According to r2SCAN+rVV10, the etch step (*Ge)GeHCl2 → *GeH + GeCl2(g) (GeCl2 leaving) on H-terminated Ge(111) (one H per surface Ge atom) (1.25 nm² cell) (remark: this method missed its lab check on barriers) has an energy barrier of 1.63 eV. According to HSE06-D3(BJ)//r2SCAN+rVV10, the reaction O-H* + O-NbCl4* → (O)2NbCl3* + HCl (later ligand exchange; following O-H* + NbCl5 → O-NbCl4* + HCl; the grafted Nb is bonded to one O and one OH of the surface) on amorphous SiO2 with an areal OH density of 4.1 groups/nm² (1.45 nm² cell) (remark: r2SCAN+rVV10 missed its lab check on barriers; a higher saddle may lie on the way; one patch of a glass that a learned potential made) has an activation barrier of 0.58 eV, a barrier for the back reaction of the adsorbed products of 0.17 eV and an effective energy barrier including the desorption step (largest climb from any state to any later state) of 0.77 eV. At the RPBE//r2SCAN+rVV10 level, the etch step (*Ge)(*Si)(*SiH)Ge(OH) + H2O(g) + H2O(g) → (*Ge)(*Si)Ge(OH)2 + *SiH2 + H2O(g) (H2O breaking the Ge-Si dimer bond, with a second H2O as the proton's relay) on (2×1)-reconstructed Si0.5Ge0.5(100) surface with each dimer atom terminated by one hydrogen atom (at the Ge that starts bonded to O at 1.81, Si at 2.40, Si at 2.48 and Ge at 2.45 Å, whose 2.48 Å bond breaks, 1.22 nm² cell) (remark: r2SCAN+rVV10 missed its lab check on barriers; a higher saddle may lie on the way; a lower path may exist; one random arrangement of the alloy; the saddle covers only part of the step) shows an activation barrier relative to the adsorbed reactants of 1.50 eV, a transition-state energy relative to the separated reactants of 1.40 eV and a transition-state energy relative to the adsorbed products of 1.27 eV. At the HSE06-D3(BJ)//r2SCAN+rVV10 level, the reaction AsH2C(CH3)3(g) + Cl* → AsHC(CH3)3* + HCl(g) (exchange with a surface group; the molecule's H atom bonds to the surface group's Cl atom, and the rest of the molecule stays on the surface) at a surface Ga atom on otherwise clean GaP(001)-2×4 with mixed dimers (a neighbouring P bears H, 2.36 nm² cell) (remark: not checked against measurements; the barrier may be largely the molecule's release from another site) shows an energy barrier relative to the adsorbed reactants of 1.17 eV, a transition-state energy relative to the separated reactants of -0.10 eV, a transition-state energy relative to the adsorbed products of 0.24 eV and an overall Ea (max. rise from any state to a later state, incl. desorption) of 1.39 eV. According to r2SCAN+rVV10, the reaction Si-H* + SiH2Me2 → Si-SiHMe2* + H2 (ligand exchange on a hydrogen-ended surface) on Si(100)-(2×1) with a monolayer of hydrogen (one H on every dimerized Si) (1.18 nm² cell) (remark: not checked against measurements) has an energy barrier relative to the adsorbed reactants of 2.30 eV, a transition-state energy relative to the separated reactants of 2.03 eV, a transition-state energy relative to the adsorbed products of 2.29 eV and an overall Ea (max. rise from any state to a later state, incl. desorption) of 2.30 eV. According to RPBE//r2SCAN+rVV10, the etch step *Al + *NH + HF(g) + NH3(g) → *Al-F + *NH-H + NH3(g) (HF splitting its H-F bond over Al and NH, with NH3 as the proton's relay) on AlN(10-10) surface with one NH2 on every surface Al atom and one H on every surface N atom (0.93 nm² cell) (remark: not checked against measurements; a barrierless path may exist; a higher saddle may lie on the way; other bonds change too; the saddle covers only a later part of the step) has a ΔE‡ from an intermediate of 0.67 eV, a transition-state energy relative to the separated reactants of -0.07 eV and an overall Ea (max. rise from any state to a later one, incl. desorption) of 0.67 eV. According to r2SCAN+rVV10, the reaction O-H* + NbF5 → O-NbF4* + HF (first ligand exchange) on hydroxylated α-phase Al2O3(0001) at 15.3 bridging OH per nm² (1.37 nm² cell) (remark: this method missed its lab check on barriers; other bonds change too) has an energy barrier relative to the adsorbed reactants of 0.68 eV. At the ωB97M-V//r2SCAN+rVV10 level, the etch step Cl2(g) → Cl (on 1 Hf and 1 O) + Cl (on 2 Hf), with the surface's Hf-O formed, and Hf-O parted (Cl2 breaking its Cl-Cl bond) on clean monoclinic HfO2(001) surface (1.06 nm² cell) (remark: not checked against measurements; a barrierless path may exist; a higher saddle may lie on the way; the saddle covers only a later part of the step; the saddle may be that of another motion; the surface is metastable, as it has a lower form) shows an activation energy referenced to the starting configuration of the path of -0.15 eV, a transition-state energy relative to the separated reactants of -1.43 eV and an overall activation energy, taken as the largest climb from any state to a later one of 0.00 eV. At the ωB97M-V//r2SCAN+rVV10 level, the reaction O-AlMeCl* + H2O → O-AlCl(OH)* + CH4 (co-reactant's ligand exchange; following O-H* + AlMe2Cl → O-AlMeCl* + CH4; the grafted Al is bonded to one O and one OH of the surface) on amorphous InGaZnO4 with an areal OH density of 6.9 groups/nm² (1.16 nm² cell) (remark: r2SCAN+rVV10 missed its lab check on barriers; a higher saddle may lie on the way; one patch of a glass that a learned potential made; other bonds change too; the barrier may be largely the molecule's release from another site) shows a highest minimum-to-saddle barrier of 1.43 eV, a transition-state energy relative to the separated reactants of 0.52 eV and a back-reaction barrier (largest minimum-to-saddle climb) of 2.26 eV.